formula	case	method	remark	result
a-In–Ga–Zn–O with cation ratio In:Ga:Zn = 3:1:1	O atom (bonded to 2 In and 1 Ga; to 3 In and 1 Ga without the defect; 3.41 Å from the defect) at an O vacancy holding one H (charge -1; as H on metal; the missing O was bonded to 4 In; nearest metals In at 2.2 Å, In at 2.3 Å, In at 2.5 Å, In at 2.6 Å and Ga at 3.5 Å)	r²SCAN	such values missed their lab check; a learned potential made the glass; it may ionize in a larger cell; metals trap two of the electrons, and in HSE06 such forms are almost never as stable as charge +1	¹⁷O NMR quadrupolar coupling parameter C_Q 3.26 MHz; EFG asymmetry parameter η 0.62
amorphous In-Ga-Zn oxide (In:Ga:Zn = 1:1:2)	O atom (bonded to 2 In and 1 Zn; 3.91 Å from the defect) at interstitial H (charge +1; as a hydroxyl; nearest metals Zn at 2.4 Å, In at 2.6 Å, In at 2.7 Å, Zn at 2.9 Å and Zn at 3.0 Å)	HSE06 on r²SCAN geometries	such values missed their lab check; a learned potential made the glass	¹⁷O NMR quadrupolar coupling parameter C_Q 3.67 MHz
amorphous indium-gallium oxide (2:1 In:Ga)	O atom (bonded to 2 In and 1 Ga; 3.58 Å from the defect) at an O vacancy with one H 4.4 Å away (charge +1; as H on metal; the missing O was bonded to 1 In and 2 Ga; the metals nearest to the vacant site are Ga at 2.1 Å, Ga at 2.5 Å, In at 2.7 Å, In at 3.1 Å and Ga at 3.2 Å)	LAK on r²SCAN geometries	such values missed their lab check; a learned potential made the glass	¹⁷O NMR quadrupolar coupling parameter C_Q 3.82 MHz
a-In–Ga–Zn–O with cation ratio In:Ga:Zn = 2:1:2	O atom (bonded to 2 In and 2 Zn; 3.07 Å from the defect) at an O vacancy with one H 3.5 Å away (charge -1; as H on metal; the missing O was bonded to 1 In, 1 Ga and 1 Zn; the metals nearest to the vacant site are Zn at 1.7 Å, In at 1.9 Å, In at 2.4 Å, Zn at 3.3 Å and In at 3.4 Å)	r²SCAN	such values missed their lab check; a learned potential made the glass; it may ionize in a larger cell; metals trap two of the electrons, and in HSE06 such forms are almost never as stable as charge +1	¹⁷O NMR quadrupolar coupling parameter C_Q -1.83 MHz; EFG asymmetry parameter η 0.31
a-In–Ga–Zn–O with cation ratio In:Ga:Zn = 3:2:1	O atom (bonded to 2 Ga and 1 Zn; 2.70 Å from the defect) at interstitial H (charge -1; as H on metal; nearest metals Ga at 1.7 Å, Ga at 1.9 Å, Ga at 2.8 Å, Ga at 2.9 Å and In at 3.3 Å)	r²SCAN	such values missed their lab check; a learned potential made the glass; usually not the lowest form at this charge	¹⁷O NMR quadrupolar coupling parameter C_Q 5.60 MHz; EFG asymmetry parameter η 0.19
amorphous In-Ga-Zn oxide (In:Ga:Zn = 3:1:2)	O atom (bonded to 2 In and 1 Ga; 3.81 Å from the defect) at interstitial H (charge -1; as a hydroxyl; nearest metals Ga at 2.4 Å, Ga at 2.5 Å, In at 2.6 Å, In at 2.7 Å and Zn at 3.2 Å)	r²SCAN	such values missed their lab check; a learned potential made the glass; it may ionize in a larger cell; metals trap two of the electrons, and in HSE06 such forms are almost never as stable as charge +1	¹⁷O NMR quadrupolar coupling parameter C_Q 4.10 MHz; EFG asymmetry parameter η 0.61
amorphous In-Ga oxide (In:Ga = 1:1)	O atom (bonded to 3 In; 3.19 Å from the defect) at an O vacancy with one H 2.6 Å away (charge -1; as H on metal; the missing O was bonded to 2 In and 1 Ga; the metals nearest to the vacant site are Ga at 1.6 Å, In at 1.9 Å, In at 2.0 Å, Ga at 3.6 Å and In at 3.7 Å)	HSE06 on r²SCAN geometries	such values missed their lab check; a learned potential made the glass; metals trap two of the electrons, and in HSE06 such forms are almost never as stable as charge +1	¹⁷O NMR quadrupolar coupling parameter C_Q 6.38 MHz
a-In–Ga–Zn–O with cation ratio In:Ga:Zn = 1:3:2	O atom (bonded to 1 Ga and 2 Zn; 3.14 Å from the defect) at an O vacancy holding one H (charge +1; as H on metal; the missing O was bonded to 2 Ga and 1 Zn; nearest metals Ga at 1.8 Å, Zn at 2.0 Å, Ga at 2.8 Å, Zn at 3.3 Å and Ga at 3.5 Å)	HSE06 on r²SCAN geometries	such values missed their lab check; a learned potential made the glass; includes a lasting rearrangement of the glass; the sign means little, as η is near 1	¹⁷O NMR quadrupolar coupling parameter C_Q 3.72 MHz
a-In–Ga–Zn–O with cation ratio In:Ga:Zn = 1:4:1	O atom (bonded to 3 Ga; 3.75 Å from the defect) at interstitial H (charge -1; as H on metal; nearest metals Ga at 1.7 Å, Zn at 1.8 Å, Ga at 2.8 Å, Ga at 3.0 Å and Ga at 3.1 Å)	r²SCAN	such values missed their lab check; a learned potential made the glass; usually not the lowest form at this charge	¹⁷O NMR quadrupolar coupling parameter C_Q 6.01 MHz; EFG asymmetry parameter η 0.50
amorphous indium-zinc oxide (5:1 In:Zn)	O atom (bonded to 4 In at 2.14 to 2.31 Å), pristine structure from quench run 7	r²SCAN with semicore states	such values missed their lab check; a learned potential made the glass	¹⁷O NMR quadrupolar coupling parameter C_Q 1.94 MHz
amorphous gallium-zinc oxide (1:2 Ga:Zn)	O atom (bonded to 1 Ga and 3 Zn; 3.10 Å from the defect) at an O vacancy with one H 3.8 Å away (charge -1; as H on metal; the missing O was bonded to 2 Ga and 1 Zn; the metals nearest to the vacant site are Zn at 1.7 Å, Ga at 1.8 Å, Zn at 2.1 Å, Zn at 2.4 Å and Zn at 2.8 Å)	LAK on r²SCAN geometries	such values missed their lab check; a learned potential made the glass; metals trap two of the electrons, and in HSE06 such forms are almost never as stable as charge +1	¹⁷O NMR quadrupolar coupling parameter C_Q 1.77 MHz
a-In–Ga–Zn–O with cation ratio In:Ga:Zn = 2:1:3	O atom (of a hydroxyl; neighbours Zn at 1.95 Å (which has 4 O), Zn at 2.03 Å (5 O), In at 2.40 Å (5 O); H at 0.970 Å; 0.97 Å from the defect) at interstitial H (charge -1; as a hydroxyl; nearest metals Zn at 2.5 Å, Zn at 2.5 Å, In at 2.7 Å, Ga at 2.7 Å and Zn at 3.2 Å)	LAK on r²SCAN geometries	such values missed their lab check; a learned potential made the glass; it may ionize in a larger cell; metals trap two of the electrons, and in HSE06 such forms are almost never as stable as charge +1	¹⁷O NMR quadrupolar coupling parameter C_Q -6.40 MHz; EFG asymmetry parameter η 0.52
a-In–Ga–Zn–O with cation ratio In:Ga:Zn = 4:1:1	O atom (bonded to 2 In and 1 Ga; 2.96 Å from the defect) at interstitial H (charge -1; as H on metal; nearest metals Zn at 1.8 Å, In at 1.8 Å, Zn at 3.2 Å, Ga at 3.4 Å and Ga at 3.7 Å)	HSE06 on r²SCAN geometries	such values missed their lab check; a learned potential made the glass; usually not the lowest form at this charge; includes a lasting rearrangement of the glass	¹⁷O NMR quadrupolar coupling parameter C_Q 6.19 MHz
amorphous In<sub>2</sub>O<sub>3</sub>	O atom (bonded to 4 In at 2.11 to 2.44 Å), pristine structure from quench run 5	LAK on r²SCAN geometries	such values missed their lab check; a learned potential made the glass	¹⁷O NMR quadrupolar coupling parameter C_Q -2.82 MHz
amorphous gallium-zinc oxide (1:1 Ga:Zn)	O atom (bonded to 1 Ga and 2 Zn; 3.82 Å from the defect) at interstitial H (charge -1; as a hydroxyl; nearest metals Ga at 2.5 Å, Zn at 2.6 Å, Zn at 2.7 Å, Ga at 2.7 Å and Ga at 3.6 Å)	HSE06 on r²SCAN geometries	such values missed their lab check; a learned potential made the glass; metals trap two of the electrons; includes a lasting rearrangement of the glass; the sign means little, as η is near 1	¹⁷O NMR quadrupolar coupling parameter C_Q 3.85 MHz
a-In–Ga–Zn–O with cation ratio In:Ga:Zn = 1:2:1	O atom (bonded to 2 Ga and 1 Zn; 2.65 Å from the defect) at an O vacancy (charge +2; the missing O was bonded to 1 In and 2 Ga; nearest metals Ga at 2.0 Å, In at 2.4 Å, Ga at 3.0 Å, Ga at 3.1 Å and Ga at 3.2 Å)	r²SCAN	such values missed their lab check; a learned potential made the glass	¹⁷O NMR quadrupolar coupling parameter C_Q 4.91 MHz; EFG asymmetry parameter η 0.42
amorphous In-Ga-Zn oxide (In:Ga:Zn = 1:1:4)	O atom (bonded to 2 Ga and 1 Zn; 3.82 Å from the defect) at an O vacancy with one H 4.2 Å away (charge -1; as H on metal; the missing O was bonded to 1 In and 3 Zn; the metals nearest to the vacant site are Ga at 1.5 Å, In at 1.8 Å, Zn at 2.5 Å, Zn at 2.6 Å and Zn at 3.3 Å)	r²SCAN	such values missed their lab check; a learned potential made the glass; metals trap two of the electrons, and in HSE06 such forms are almost never as stable as charge +1	¹⁷O NMR quadrupolar coupling parameter C_Q 5.41 MHz; EFG asymmetry parameter η 0.33
amorphous In-Zn oxide (In:Zn = 1:1)	O atom (bonded to 2 In and 1 Zn; to 3 In and 1 Zn without the defect; 1.62 Å from the defect) at an O vacancy holding two H (charge +2; as one H on metal and a hydroxyl; the missing O was bonded to 2 In and 2 Zn; nearest metals Zn at 1.9 Å, In at 2.1 Å, Zn at 2.6 Å, In at 3.0 Å and In at 3.6 Å)	r²SCAN	such values missed their lab check; a learned potential made the glass	¹⁷O NMR quadrupolar coupling parameter C_Q 2.97 MHz; EFG asymmetry parameter η 0.60
amorphous gallium-zinc oxide (5:1 Ga:Zn)	O atom (bonded to 2 Ga and 1 Zn; 3.44 Å from the defect) at an O vacancy (charge +2; the missing O was bonded to 2 Ga and 1 Zn; nearest metals Ga at 2.0 Å, Ga at 2.1 Å, Zn at 2.5 Å, Ga at 3.6 Å and Zn at 3.7 Å)	LAK on r²SCAN geometries	such values missed their lab check; a learned potential made the glass	¹⁷O NMR quadrupolar coupling parameter C_Q 5.19 MHz
amorphous In-Ga-Zn oxide (In:Ga:Zn = 2:3:1)	O atom (bonded to 1 In and 2 Ga; 3.36 Å from the defect) at interstitial H (charge -1; as H on metal; nearest metals In at 1.7 Å, In at 3.0 Å, Ga at 3.1 Å, Ga at 3.3 Å and Ga at 3.6 Å)	LAK on r²SCAN geometries	such values missed their lab check; a learned potential made the glass; usually not the lowest form at this charge	¹⁷O NMR quadrupolar coupling parameter C_Q 4.09 MHz
a-In–Ga–Zn–O with cation ratio In:Ga:Zn = 2:1:1	O atom (bonded to 1 In, 1 Ga and 1 Zn; 2.87 Å from the defect) at interstitial H (charge +1; as a hydroxyl; nearest metals Zn at 2.5 Å, In at 2.6 Å, Zn at 2.7 Å, Ga at 2.9 Å and Zn at 2.9 Å)	LAK on r²SCAN geometries	such values missed their lab check; a learned potential made the glass; includes a lasting rearrangement of the glass	¹⁷O NMR quadrupolar coupling parameter C_Q 3.96 MHz
amorphous indium-zinc oxide (2:1 In:Zn)	O atom (bonded to 1 In and 2 Zn; 3.18 Å from the defect) at interstitial H (charge -1; as a hydroxyl; nearest metals Zn at 2.4 Å, In at 2.6 Å, In at 2.7 Å, Zn at 2.8 Å and In at 2.9 Å)	r²SCAN	such values missed their lab check; a learned potential made the glass; it may ionize in a larger cell; metals trap two of the electrons, and in HSE06 such forms are almost never as stable as charge +1; includes a lasting rearrangement of the glass	¹⁷O NMR quadrupolar coupling parameter C_Q 1.78 MHz; EFG asymmetry parameter η 0.81
amorphous indium-zinc oxide (1:5 In:Zn)	O atom (bonded to 4 Zn at 1.95 to 2.07 Å), pristine structure from quench run 5	r²SCAN with semicore states	such values missed their lab check; a learned potential made the glass	¹⁷O NMR quadrupolar coupling parameter C_Q 0.94 MHz
a-In–Ga–Zn–O with cation ratio In:Ga:Zn = 1:3:6	O atom (bonded to 4 Zn at 1.93 to 2.06 Å), pristine structure from quench run 8	LAK on r²SCAN geometries	such values missed their lab check; a learned potential made the glass	¹⁷O NMR quadrupolar coupling parameter C_Q 1.82 MHz